First-principles data

the aqueous cleavage of the Sn-O bond of Sn(OH)F2-OSn(OH)3 (a cluster model of SnO2) by HF2⁻, 3 further explicit waters, etchant at 1 mol/L, a path on which the metal first binds the new group; ωB97M-V/SMD//B3LYP-D4 (remark: this method missed its lab check; the metal has fewer neighbors than in many solids, so may react far more easily than its film; the metal may hold too few waters; ωB97M-V's barriers on metals are below measured ones; forms with a further bridge, which can be much lower, were left out); Gibbs free energy barrier at 25 °C (largest rise from the reactants or any preceding minimum) 78.2 kJ mol⁻¹; log10 of the per-bond transition state theory rate in s⁻¹ at 25 °C in 1 M etchant -0.9
wurtzite ZnO, Li incorporated on the Zn sublattice paired with the Li interstitial, charge 0, Cs symmetry, local vibrational mode: the 3rd highest of 8, mostly of atoms other than the defect's Li and Li; r2SCAN (remark: its lab check passed, but had no case like this; the structure may be metastable in r2SCAN; may lie within the host's longitudinal optical band); ω_harm 590 cm⁻¹; doubly ⁶Li-substituted harmonic wavenumber (⁶Li for ⁷Li at both defect Li) 596 cm⁻¹
Ge atom dissolved interstitially in amorphous SiBCN with 8% H content, Fermi level at the middle of the band gap; r2SCAN+rVV10 on r2SCAN geometries (remark: not checked against measurements; the glass is a bond-switching model; no lower charge was tried; the guest binds to a flaw of the glass in some cells); energetically favoured charge state 0.00 e
Si2Cl6 adsorbate on the silicon-terminated (111) face of CoSi2 already covered by 16.1 additional silicon atoms per square nanometer, surface cell area 1.12 nm²; optB88-vdW//rev-vdW-DF2 (remark: the same calculation in rev-vdW-DF2 missed its lab check on clean surfaces); chemisorption or physisorption energy (negative if bound) -0.63 eV; E_ads − E_ads(clean surface), positive if weaker 0.02 eV
wurtzite GaN [P63mc, hexagonal], Sc incorporated on the Ga sublattice paired with Sc incorporated on the Ga sublattice, q = 0; r2SCAN; Bader charge of one Ga atom 4.0 Å from the defect center 1.60 e; mean Bader charge on 2 Ga atoms at 4.2 Å from the defect centre 1.61 e; Bader charge of one N atom 4.5 Å from the defect center -1.63 e; mean Bader charge on 2 Ga atoms at 4.6 Å from the defect centre 1.61 e
RuAl [Pm-3m, cubic], interstitial N-N pair, CsCl structure type, 108-site supercell model, r = 3.65 Å, 1 common host neighbor, both N atoms next to 2 Al and 4 Ru; r2SCAN (remark: not checked against measurements); binding energy (positive for attraction) -0.100 eV
diamond-cubic Ge [Fd-3m], interstitial P, charge -1, no free-carrier scattering, 1e20 defects/cm³; HSE06 (partly with r2SCAN force constants) + T-matrix and Boltzmann transport (remark: the same calculation in r2SCAN missed its lab check on dopants that give free carriers; rough, as its electronic state depends on the k-points; rough, as an atom is too loosely held to be harmonic); mean defect-induced phonon scattering rate at 0.5 THz 0.047 ns⁻¹; mean defect-induced phonon scattering rate at 1 THz 1.0 ns⁻¹; mean defect-induced phonon scattering rate at 1.5 THz 49 ns⁻¹; mean defect-induced phonon scattering rate at 2 THz 100 ns⁻¹; mean defect-induced phonon scattering rate at 3 THz 75 ns⁻¹; mean defect-induced phonon scattering rate at 4 THz 53 ns⁻¹
amorphous Hf2Si2O5N2, reaction Hf-O + NH3 → Hf-NH2 + H-O of one molecule with one Hf-O bond, at one 2.33 Å bond picked as typical, with the attacked Hf bonded to 5 O and 2 N, and the leaving O to 1 Si and 2 Hf at angles of 87° and 108° to the bond, at the transition state; r2SCAN+rVV10 (remark: a learned potential made the glass; other bonds change too; the attacked bond doesn't fully break); q_Bader(attacked Hf) 2.56 e; Bader effective charge of the departing O atom -1.48 e; net atomic charge of the molecule's N from Bader analysis -1.47 e; partial charge (Bader) on the transferred H 0.61 e
ordered Sc0.125Al0.875N [Cm, monoclinic], Re incorporated on the Al sublattice, atomically ordered alloy, substitution at the 2a Wyckoff site, 4 neighbouring N atoms, average site–N distance 1.91 Å; r2SCAN with HSE06 band edges; ZPL position for electron capture by a center of charge +2 2.92 eV; lattice reorganization energy λ (e⁻ capture, initial q = +2) 0.60 eV; mean phonon energy ħω for electron capture at q = +2 81 meV; lower bound on the Huang–Rhys factor S for electron capture in charge state +2 7.4; classical energy barrier to non-radiative electron capture by the defect in charge state +2 2.23 eV; emission FWHM at 300 K for electron capture in charge state +2 0.54 eV
TaB2 [P6/mmm, hexagonal], fluorine trapped by the boron vacancy, F coordinated by 1 B, vacancy formation energy included, F referenced to gas-phase F2 and removed B to elemental B; r2SCAN+rVV10 on rescaled r2SCAN geometries (remark: not checked against measurements; the real crystal is probably full of vacancies, unlike this ideal one); solution energy without ZPE correction 0.78 eV; energy of dissolution (r2SCAN ZPVE included) 0.83 eV
the reaction CH2CHCHO* + O* → CH2CHCO* + OH* on Ni(111); RPBE//rev-vdW-DF2 (remark: not checked against measurements); energy of reaction with all species adsorbed separately 0.24 eV
H2S-covered zinc-blende ZnS(110) (one molecule per topmost Zn, degree of dissociation into SH and H equal to 1/3), band of the less bonded S-H stretch of hydrogen-bonded SH2 bonded to Zn (the higher in wavenumber of 2 such; one mode per cell) at the reacting site after the step S-H* + SiMe3(NMe2) → S-SiMe3* + HNMe2, cell area 1.2 nm²; r2SCAN+rVV10 (remark: the product may have lower forms); harmonic vibrational wavenumber ν̃ 2500 cm⁻¹; harmonic frequency with H replaced by D 1796 cm⁻¹